formula; symmetry; method; result
Mn2Pd3Ag5Au; Cm; DFT (PBEsol); "mean separation ⟨d⟩ between gold and its 12 closest neighbors 2.809 angstrom; mean separation ⟨d⟩ between silver and its 12 closest neighbors 2.806 angstrom"
Pd2Au8Ag; C2/m; DFT (r2SCAN); mean separation ⟨d⟩ between gold and its 12 closest neighbors 2.890 angstrom